{"formula": "c-indium sesquioxide", "case": "O vacancy defect, charge +1, spin 1/2, about C1 symmetry, nucleus: In with 5 O at 2.07 to 2.20 Å, 3.56 Å from the atom with the most spin", "xc": "DD-PBE0 on HSE06 geometries", "remark": "probably depends on the cell's size; the isotropic part lacks core polarization", "Fermi contact hyperfine parameter a of ¹¹⁵In [MHz]": 497, "¹¹⁵In anisotropic HF coupling A_aniso (A∥ = A_iso + 2A_aniso) [MHz]": 6.77}
{"formula": "monoclinic InGaZnO₄ (indium gallium zinc oxide)", "sg": "P2/m", "case": "Ga vacancy defect, Ga and Zn ordered in rows, charge -2, spin 1/2, about Cs symmetry, nucleus: In with 6 O at 2.10 to 2.25 Å, 3.49 Å from the atom with the most spin", "xc": "DFT-HSE06", "remark": "this charge is never the stable one; a lower, rearranged state exists; the state is in doubt; the isotropic part lacks core polarization", "Fermi contact hyperfine parameter a of ¹¹⁵In [MHz]": -4.37, "¹¹⁵In anisotropic HF coupling A_aniso (A∥ = A_iso + 2A_aniso) [MHz]": 0.25}